Computed values

[PET-OMat-S (machine-learned potential)] monoclinic Li2SiSe3 (space group Cc): polycrystalline shear modulus in the Voigt-Reuss-Hill approximation = 13.43 GPa, modulus of elasticity (Hill average) = 34.78 GPa, Poisson's ratio νH in the Hill approximation = 0.295, longitudinal wave velocity of the polycrystalline aggregate = 3.743 km/s, polycrystalline shear wave velocity = 2.019 km/s, Debye characteristic temperature from elastic data = 234.5 K
[DFT-HSE06] orthorhombic osmium diboride (space group Pmmn), ε_biax = +2% in the (001) plane: density of electronic states g(E) within roughly 0.2 eV on either side of the Fermi level = 0.134 states/eV per atom, strain energy = 15.75 meV atom⁻¹, half-trace of the in-plane stress tensor (compression negative) = 13.34 GPa
[r2SCAN+D3(BJ)] monoclinic HfTeSe (space group C2/m): volume = 28.3 Å3/atom
[DFT-PBEsol] tetragonal Hf-Pt compound HfPt (space group P4/nmm): lowest ω_opt(Γ) (< 0 if imaginary) = 68.99 cm-1
[DFT-r2SCAN] CsKBi2O4 (space group C2): mean bond length at the Cs site for 6-fold coordination = 3.020 angstrom
[mBEEF] cubic W-Pt-Ag compound W6PtAg (space group Pm-3): volume = 15.4 Å3/atom
[DFT-r2SCAN] hexagonal LaCO3F (space group P-62m), +2.4% shear, axes [0001] and [11-20] (remark: without LO-TO splitting): highest phonon wavenumber at q = 0 (without LO–TO splitting) = 1467 cm-1
[DFT-HSE06] hexagonal tungsten vanadium boride WV2B6 (space group P6/mmm) (remark: doubtful: it includes the strain energy of another functional's geometry): formation enthalpy = -0.56 eV/atom